Within DD-RSH-CAM, the Te vacancy in TeSe₅ (space group C2) (remark: From another starting structure this defect rearranged the whole cell, so a lower form exists, its energies are upper limits, and its levels may be wrong) is found to have a (-1/-2) double acceptor level above the valence band of 0.74 eV and a (-1/-2) double acceptor level below the conduction band of 0.61 eV.
Within HSE06, a defect pair of a F substitutional on O and a Sn substitutional on In in indium gallium zinc oxide (InGaZnO₄) (space group P2/m) (an ordered alloy) (remark: at or just beyond a band edge in HSE06) is found to have a (+2/0) transition level above the valence band of 3.20 eV and a (+2/0) transition level below the conduction band of -0.21 eV.
The Li self-interstitial in lithium metaborate (LiBO₂) (space group I4̄2d) was studied in r²SCAN with HSE06 band edges, where its (+1/0) donor level above the valence band equals 9.08 eV and its (+1/0) donor level below the conduction band equals 0.13 eV.
The Ba vacancy in barium indium tantalate (Ba₂InTaO₆) (space group Fm3̄m) was studied in r²SCAN with HSE06 band edges (remark: further charges may be stable), where its (+2/-1) transition level above the valence band equals 0.32 eV, its (+2/-1) transition level below the conduction band equals 5.56 eV, its (-1/-2) double acceptor level above the valence band equals 0.78 eV and its (-1/-2) double acceptor level below the conduction band equals 5.10 eV.